Calculated properties

r²SCAN + transition-state theory with a kT/h prefactor gives V_O near the interface of an amorphous Al₂O₃ layer on bixbyite In₂O₃(001) (0.0 Å into the bixbyite In2O3 from interface 1, total charge +1, reaction: H in the O vacancy → the vacancy + H on a nearby anion) (remark: one path at one site in one model; the products have a lower arrangement; not checked against measurements) a log10 of the reverse-reaction rate per second with zero-point vibrational energy correction, 125 °C of 1.9 and a log10 of the reverse-reaction rate per second with zero-point vibrational energy correction, 400 °C of 6.6.
LC-ωPBE + transition-state theory with a kT/h prefactor gives an As dangling bond (backed by two Ga and one As) near the interface of Al2O3 on As-terminated GaAs(001) (1.6 Å into the GaAs from interface 2, the lower As-terminated (001) face of GaAs against Al2O3, total charge 0, reaction: As• + H2 → As-H + H) (remark: one path at one site in one model; the bonds that change differ from those named; the released atom ends up bonded, not free; not checked against measurements) a log10 of the reverse-reaction rate per second with zero-point vibrational energy correction, 125 °C of 4.2 and a log10 of the reverse-reaction rate per second with zero-point vibrational energy correction, 400 °C of 8.0.